Relaxed structures from a DFT study of interstitial N at the 30° Shockley partial in C (Fd-3m)

They can include metastable forms and reference structures, such as a clean host or a free molecule. Learned potentials proposed many of the starting structures, and made any amorphous part.

The defect in the dipole's cell (C576N, charge -1), relaxed in r2SCAN:
577
Lattice="13.4648 -12.3769 0.6472 12.7765 12.3769 -0.4994 0 0 10.0687" pbc="T T T"
C 7.855 5.913 -0.186
C 10.814 3.849 -0.06
C 16.621 4.384 -0.066
C 12.255 5.908 -0.059
C 16.609 5.916 -0.08
C 9.328 6.424 -0.122
C 13.709 6.422 -0.051
C 18.054 6.437 -0.121
C 9.339 7.974 -0.117
C 10.812 8.485 -0.057
C 9.403 1.781 -0.025
C 13.779 1.799 0.016
C 10.85 2.308 -0.018
C 15.215 2.319 -0.003
C 15.182 3.86 -0.038
C 12.267 4.366 -0.046
C 13.716 7.962 -0.04
C 15.167 8.472 -0.045
C 10.847 10.032 -0.016
C 15.19 10.011 -0.011
C 12.32 10.546 0.021
C 8.117 -0.292 0.134
C 12.402 -0.263 0.088
C 9.509 0.237 0.077
C 13.836 0.255 0.07
C 8.142 -1.852 0.208
C 21.368 -0.472 0.215
C 6.735 -3.938 0.317
C 6.734 -2.453 0.305
C 19.851 -2.316 0.322
C 5.278 -4.425 0.378
C 19.836 -3.865 0.362
C 21.361 -1.903 0.392
C 3.848 -1.858 0.467
C 3.882 -0.281 0.558
C 2.5 0.25 0.62
C 2.625 1.814 0.74
C 25.859 -0.263 0.76
C 24.427 0.267 0.783
C 4.127 2.316 0.802
C 4.159 3.861 0.861
C 21.657 2.366 1.031
C 21.681 3.903 1.023
C 5.642 4.356 0.974
C 7.12 6.442 1.037
C 8.607 3.84 1.134
C 18.785 4.422 1.128
C 18.78 5.938 1.116
C 6.024 -0.435 1.201
C 7.183 1.744 1.153
C 20.196 1.951 1.201
C 8.639 2.293 1.185
C 17.378 2.343 1.221
C 13.004 3.853 1.224
C 17.351 3.882 1.183
C 10.07 4.363 1.173
C 14.45 4.37 1.218
C 10.061 5.91 1.158
C 14.437 5.909 1.205
C 11.524 6.424 1.191
C 15.884 6.424 1.188
C 11.533 7.97 1.204
C 15.887 7.957 1.194
C 12.997 8.481 1.226
C 14.584 -0.257 1.337
C 11.661 0.25 1.335
C 16.016 0.266 1.316
C 11.596 1.793 1.267
C 15.952 1.811 1.26
C 13.039 2.312 1.261
C 13.028 10.024 1.266
C 14.487 10.538 1.273
C 11.733 -10.543 1.387
C 13.197 -10.029 1.387
C 13.235 -8.485 1.432
C 14.699 -7.975 1.447
C 13.237 -3.859 1.443
C 13.205 -2.318 1.41
C 10.29 -1.815 1.42
C 14.65 -1.8 1.402
C 10.23 -0.272 1.361
C 18.905 -0.201 1.379
N 21.298 -0.035 1.446
C 7.346 0.203 1.351
C 10.348 -7.961 1.479
C 10.353 -6.426 1.486
C 14.713 -6.43 1.466
C 11.801 -5.912 1.464
C 16.177 -5.92 1.495
C 11.79 -4.374 1.454
C 16.172 -4.37 1.486
C 8.887 -3.88 1.5
C 17.637 -3.85 1.523
C 8.862 -2.344 1.467
C 17.619 -2.298 1.478
C 19.097 -1.75 1.509
C 19.116 -6.456 1.614
C 7.456 -5.932 1.568
C 7.45 -4.413 1.561
C 6.008 -1.907 1.551
C 20.591 -4.369 1.673
C 4.555 -3.913 1.659
C 4.57 -2.39 1.672
C 20.133 0.533 1.75
C 22.072 -3.862 1.773
C 22.095 -2.302 1.796
C 4.735 0.214 1.792
C 23.579 -1.805 1.888
C 1.777 -0.271 1.858
C 0.355 0.259 1.893
C 23.677 -0.239 2.03
C 4.863 1.765 2.056
C 22.313 0.377 2.272
C 22.388 1.911 2.271
C 6.385 2.246 2.301
C 6.384 3.821 2.282
C 20.955 4.435 2.311
C 7.856 5.916 2.332
C 19.483 2.505 2.425
C 19.489 3.972 2.388
C 7.858 4.352 2.351
C 16.61 5.918 2.436
C 9.326 6.43 2.394
C 18.054 6.44 2.397
C 9.335 7.986 2.404
C 9.395 1.78 2.495
C 13.78 1.8 2.532
C 18.084 1.864 2.494
C 10.847 2.306 2.5
C 15.215 2.321 2.514
C 10.812 3.848 2.456
C 15.182 3.861 2.479
C 12.267 4.366 2.47
C 16.621 4.386 2.451
C 12.255 5.908 2.457
C 13.71 6.422 2.464
C 13.718 7.964 2.475
C 10.808 8.493 2.458
C 15.172 8.475 2.47
C 10.836 10.041 2.503
C 15.203 10.016 2.502
C 12.314 10.549 2.537
C 13.906 -10.55 2.629
C 12.408 -0.262 2.603
C 16.719 -0.241 2.609
C 9.47 0.239 2.607
C 13.841 0.256 2.586
C 18.098 0.287 2.577
C 11.045 -9.992 2.692
C 15.382 -10.036 2.653
C 11.073 -8.463 2.718
C 15.421 -8.493 2.705
C 12.521 -7.959 2.704
C 12.53 -6.422 2.718
C 13.984 -5.912 2.72
C 9.619 -4.383 2.747
C 13.974 -4.371 2.711
C 11.059 -3.863 2.713
C 15.428 -3.857 2.722
C 11.029 -2.324 2.68
C 15.395 -2.315 2.685
C 8.12 -1.834 2.729
C 12.465 -1.805 2.657
C 16.842 -1.788 2.692
C 8.026 -0.301 2.662
C 16.898 -7.989 2.753
C 8.183 -6.429 2.804
C 16.912 -6.436 2.772
C 9.628 -5.913 2.759
C 18.384 -5.925 2.836
C 18.385 -4.359 2.82
C 6.716 -3.895 2.837
C 6.701 -2.351 2.826
C 5.275 -4.415 2.896
C 19.862 -3.827 2.886
C 19.869 -2.246 2.867
C 3.884 -1.857 2.98
C 21.392 -1.747 3.091
C 3.988 -0.301 3.061
C 2.549 0.246 3.118
C 25.856 -0.26 3.278
C 24.433 0.274 3.317
C 20.212 0.503 3.327
C 2.638 1.811 3.25
C 4.133 2.309 3.313
C 4.163 3.86 3.375
C 21.564 -0.165 3.458
C 21.668 2.443 3.542
C 5.644 4.356 3.489
C 20.23 1.969 3.624
C 21.68 3.945 3.55
C 18.775 5.949 3.647
C 7.121 6.444 3.552
C 7.161 1.736 3.68
C 8.632 2.287 3.704
C 17.365 2.351 3.748
C 8.604 3.837 3.651
C 13.004 3.853 3.741
C 17.344 3.89 3.711
C 10.07 4.36 3.689
C 14.449 4.371 3.734
C 18.777 4.44 3.663
C 10.061 5.908 3.672
C 14.436 5.908 3.721
C 11.525 6.423 3.706
C 15.882 6.424 3.706
C 11.536 7.969 3.718
C 15.885 7.955 3.713
C 13 8.48 3.74
C 18.932 -0.187 3.823
C 11.664 0.25 3.844
C 15.995 0.267 3.848
C 11.597 1.793 3.782
C 15.942 1.815 3.786
C 13.038 2.312 3.777
C 13.033 10.023 3.778
C 14.493 10.538 3.784
C 11.744 -10.532 3.912
C 13.203 -10.024 3.908
C 13.203 -2.317 3.928
C 10.292 -1.814 3.932
C 14.645 -1.8 3.922
C 10.236 -0.271 3.869
C 14.573 -0.256 3.866
C 7.271 0.201 3.936
C 13.238 -8.481 3.95
C 14.701 -7.972 3.965
C 10.352 -7.942 4
C 10.356 -6.417 4.006
C 14.714 -6.428 3.983
C 11.803 -5.907 3.983
C 16.178 -5.917 4.012
C 11.791 -4.372 3.972
C 16.172 -4.368 4.002
C 8.888 -3.879 4.012
C 13.237 -3.857 3.961
C 17.637 -3.844 4.039
C 8.864 -2.343 3.978
C 17.609 -2.291 3.995
C 19.079 -1.734 4.023
C 19.118 -6.453 4.13
C 7.454 -5.926 4.081
C 7.45 -4.41 4.069
C 20.595 -4.363 4.191
C 4.551 -3.915 4.182
C 4.561 -2.397 4.207
C 5.983 -1.904 4.161
C 22.075 -3.866 4.298
C 22.103 -2.313 4.353
C 23.597 -1.812 4.425
C 1.794 -0.272 4.36
C 4.659 0.22 4.374
C 0.374 0.259 4.395
C 5.97 -0.432 4.523
C 23.692 -0.242 4.571
C 4.842 1.774 4.585
C 22.25 0.318 4.683
C 22.354 1.879 4.749
C 6.377 2.258 4.82
C 6.381 3.824 4.8
C 20.956 4.439 4.832
C 7.857 5.913 4.846
C 19.524 2.394 4.92
C 19.509 3.925 4.899
C 7.857 4.352 4.867
C 9.329 6.423 4.908
C 18.051 6.443 4.918
C 9.342 7.974 4.918
C 9.404 1.78 5.009
C 18.11 1.845 5
C 10.85 2.307 5.015
C 15.209 2.322 5.034
C 10.815 3.847 4.972
C 15.179 3.863 4.998
C 12.268 4.365 4.986
C 16.617 4.389 4.971
C 12.257 5.906 4.973
C 16.607 5.919 4.956
C 13.71 6.421 4.981
C 13.718 7.961 4.992
C 10.818 8.483 4.973
C 15.169 8.472 4.987
C 10.858 10.027 5.02
C 15.192 10.011 5.021
C 13.917 -10.549 5.142
C 12.4 -0.262 5.123
C 16.759 -0.24 5.113
C 9.51 0.236 5.111
C 13.831 0.256 5.107
C 18.193 0.301 5.072
C 13.776 1.8 5.052
C 12.332 10.543 5.051
C 11.037 -10.009 5.203
C 15.388 -10.037 5.167
C 11.066 -8.469 5.236
C 15.425 -8.493 5.22
C 12.52 -7.963 5.221
C 12.529 -6.423 5.236
C 13.984 -5.912 5.237
C 13.974 -4.371 5.229
C 11.057 -3.861 5.232
C 15.428 -3.856 5.239
C 11.025 -2.323 5.198
C 15.394 -2.312 5.202
C 8.143 -1.852 5.243
C 12.461 -1.804 5.175
C 16.845 -1.785 5.209
C 8.117 -0.292 5.169
C 16.899 -7.99 5.269
C 8.178 -6.421 5.327
C 16.912 -6.437 5.288
C 9.627 -5.91 5.279
C 9.616 -4.38 5.266
C 18.382 -4.361 5.336
C 6.734 -2.452 5.34
C 18.383 -5.926 5.352
C 5.277 -4.421 5.415
C 6.735 -3.937 5.352
C 19.856 -3.831 5.401
C 19.855 -2.25 5.385
C 3.85 -1.858 5.499
C 21.381 -1.772 5.611
C 3.885 -0.281 5.589
C 2.506 0.251 5.65
C 25.888 -0.264 5.783
C 24.476 0.264 5.816
C 2.629 1.815 5.773
C 4.129 2.316 5.835
C 21.515 -0.207 5.894
C 4.16 3.862 5.895
C 21.667 2.406 6.047
C 5.643 4.355 6.007
C 21.68 3.925 6.061
C 7.121 6.438 6.066
C 6.025 -0.435 6.236
C 7.183 1.743 6.187
C 20.227 1.921 6.171
C 8.639 2.292 6.218
C 8.608 3.837 6.167
C 17.348 3.885 6.222
C 10.073 4.357 6.204
C 18.783 4.426 6.169
C 10.065 5.9 6.187
C 14.437 5.909 6.24
C 18.778 5.942 6.157
C 11.528 6.418 6.222
C 15.883 6.425 6.224
C 11.541 7.961 6.235
C 15.887 7.957 6.23
C 11.595 1.793 6.302
C 15.949 1.813 6.297
C 13.038 2.312 6.296
C 17.374 2.346 6.258
C 13.004 3.853 6.26
C 14.449 4.371 6.253
C 13.003 8.476 6.258
C 13.04 10.019 6.297
C 14.495 10.536 6.305
C 11.755 -10.54 6.42
C 13.209 -10.027 6.42
C 13.204 -2.317 6.445
C 14.646 -1.8 6.438
C 10.229 -0.272 6.397
C 14.579 -0.256 6.376
C 18.894 -0.202 6.362
C 7.347 0.203 6.386
C 11.661 0.251 6.371
C 16.008 0.267 6.355
C 13.24 -8.483 6.466
C 10.35 -7.952 6.516
C 14.702 -7.974 6.481
C 10.354 -6.421 6.523
C 14.714 -6.429 6.5
C 11.802 -5.91 6.5
C 16.178 -5.919 6.529
C 11.79 -4.373 6.49
C 16.17 -4.371 6.519
C 8.887 -3.878 6.536
C 13.237 -3.858 6.478
C 8.862 -2.343 6.502
C 17.603 -2.3 6.512
C 10.29 -1.814 6.455
C 19.061 -1.751 6.542
C 20.218 0.445 6.489
C 19.118 -6.456 6.647
C 7.454 -5.926 6.608
C 7.449 -4.41 6.599
C 17.633 -3.85 6.556
C 6.008 -1.906 6.586
C 20.596 -4.373 6.703
C 4.555 -3.911 6.695
C 4.571 -2.39 6.707
C 22.083 -3.886 6.802
C 22.116 -2.34 6.847
C 4.736 0.214 6.826
C 23.621 -1.83 6.926
C 1.79 -0.272 6.888
C 0.379 0.256 6.92
C 23.756 -0.262 7.039
C 22.374 0.27 7.064
C 4.863 1.764 7.091
C 22.393 1.852 7.228
C 6.384 2.245 7.335
C 6.383 3.819 7.316
C 20.959 4.427 7.344
C 19.509 2.448 7.425
C 19.503 3.939 7.411
C 7.858 4.348 7.383
C 7.857 5.907 7.362
C 9.333 6.411 7.419
C 18.055 6.438 7.434
C 9.347 7.948 7.425
C 9.395 1.78 7.53
C 18.101 1.848 7.515
C 10.847 2.305 7.535
C 10.813 3.847 7.491
C 15.183 3.861 7.515
C 12.267 4.365 7.505
C 16.622 4.384 7.488
C 12.257 5.906 7.492
C 16.61 5.917 7.473
C 13.711 6.422 7.5
C 13.72 7.962 7.511
C 10.821 8.473 7.488
C 15.173 8.475 7.506
C 10.863 10.016 7.532
C 15.204 10.016 7.538
C 12.409 -0.262 7.64
C 16.739 -0.243 7.637
C 9.47 0.239 7.642
C 13.842 0.256 7.623
C 18.134 0.285 7.586
C 13.781 1.799 7.569
C 15.217 2.32 7.55
C 12.333 10.539 7.567
C 13.916 -10.551 7.662
C 11.05 -10.017 7.708
C 15.386 -10.036 7.687
C 11.071 -8.476 7.749
C 15.423 -8.493 7.739
C 12.521 -7.966 7.737
C 13.973 -4.373 7.746
C 11.059 -3.863 7.749
C 11.028 -2.324 7.716
C 15.394 -2.315 7.72
C 12.465 -1.805 7.693
C 16.841 -1.79 7.727
C 8.025 -0.301 7.697
C 16.898 -7.991 7.787
C 8.183 -6.433 7.842
C 12.529 -6.426 7.752
C 16.911 -6.439 7.805
C 9.628 -5.915 7.795
C 13.983 -5.914 7.754
C 9.618 -4.384 7.783
C 15.427 -3.858 7.757
C 8.119 -1.834 7.765
C 18.382 -5.93 7.869
C 5.275 -4.415 7.933
C 18.382 -4.367 7.851
C 6.715 -3.894 7.874
C 19.858 -3.844 7.911
C 6.701 -2.351 7.862
C 19.865 -2.272 7.887
C 3.884 -1.857 8.016
C 21.414 -1.809 8.075
C 3.988 -0.301 8.098
C 21.642 -0.238 8.23
C 2.549 0.245 8.154
C 20.304 0.41 8.201
C 25.887 -0.266 8.299
C 24.483 0.254 8.326
C 2.638 1.809 8.286
C 4.132 2.307 8.349
C 4.162 3.857 8.409
C 21.681 2.38 8.542
C 5.642 4.352 8.522
C 20.267 1.883 8.598
C 21.687 3.907 8.569
C 7.118 6.432 8.583
C 7.16 1.736 8.715
C 8.632 2.287 8.739
C 8.603 3.836 8.686
C 17.353 3.878 8.742
C 10.07 4.359 8.725
C 18.788 4.414 8.69
C 10.062 5.904 8.708
C 18.781 5.935 8.677
C 11.526 6.42 8.743
C 15.882 6.423 8.741
C 15.885 7.954 8.748
C 19.01 -0.218 8.815
C 11.597 1.793 8.817
C 15.955 1.81 8.818
C 13.039 2.312 8.812
C 17.382 2.339 8.778
C 13.004 3.853 8.776
C 14.45 4.37 8.77
C 14.436 5.908 8.757
C 11.538 7.964 8.755
C 13 8.478 8.777
C 13.035 10.022 8.815
C 14.493 10.537 8.822
C 11.75 -10.551 8.936
C 13.203 -10.029 8.939
C 10.236 -0.271 8.904
C 14.584 -0.257 8.901
C 11.665 0.25 8.88
C 16.017 0.264 8.88
C 13.237 -8.486 8.983
C 10.351 -7.96 9.029
C 14.7 -7.975 8.999
C 10.354 -6.427 9.039
C 14.713 -6.431 9.017
C 11.801 -5.913 9.017
C 16.177 -5.921 9.046
C 11.79 -4.375 9.007
C 16.171 -4.371 9.036
C 8.887 -3.881 9.047
C 13.237 -3.859 8.996
C 8.864 -2.344 9.013
C 13.205 -2.318 8.964
C 17.615 -2.299 9.022
C 10.291 -1.815 8.967
C 14.649 -1.801 8.957
C 19.091 -1.763 9.047
C 7.27 0.201 8.971
C 7.456 -5.934 9.115
C 7.45 -4.414 9.104
C 17.636 -3.853 9.071
C 19.115 -6.462 9.163
C 20.591 -4.389 9.217
C 4.551 -3.916 9.217
C 4.56 -2.397 9.243
C 5.982 -1.904 9.197
C 22.088 -3.919 9.296
C 22.119 -2.413 9.31
C 23.617 -1.843 9.433
C 1.79 -0.272 9.402
C 4.657 0.219 9.41
C 0.368 0.257 9.434
C 23.737 -0.276 9.538
C 22.328 0.217 9.48
C 5.969 -0.432 9.56
C 4.841 1.774 9.62
C 22.352 1.801 9.75
C 6.38 3.824 9.835
C 6.377 2.258 9.856
C 19.522 3.894 9.921
C 7.857 4.352 9.903
C 20.962 4.41 9.858
C 18.127 1.828 10.03
C 19.539 2.344 9.953
C 16.793 -0.245 10.144
C 18.253 0.296 10.104
C 13.911 -10.553 10.178
C 11.025 -10.035 10.227
C 15.384 -10.039 10.203
C 11.025 -2.324 10.232
C 15.402 -2.312 10.236
C 12.462 -1.805 10.209
C 16.861 -1.788 10.241
C 11.059 -8.486 10.266
C 15.422 -8.496 10.255
C 12.515 -7.972 10.254
C 16.896 -7.994 10.303
C 12.526 -6.429 10.269
C 16.909 -6.444 10.322
C 9.626 -5.918 10.311
C 13.983 -5.915 10.271
C 9.616 -4.385 10.299
C 13.975 -4.372 10.263
C 11.057 -3.864 10.265
C 15.431 -3.857 10.274
C 8.182 -6.437 10.356
C 18.376 -5.937 10.386
C 18.376 -4.382 10.369
